First-principles data

* Ru3Rh3Co [R3m]: PBEsol+DMFT largest lasting moment of a d shell in the paramagnet 0.873 μB, largest instantaneous moment of a d shell 1.686 μB
* calcium manganese ruthenium silicide (CaMnRuSi2) [I-4m2, No. 119], (100) face, 4.0 Å slab: PBEsol+DMFT largest lasting moment of a d shell in the paramagnet 3.667 μB, largest instantaneous moment of a d shell 3.779 μB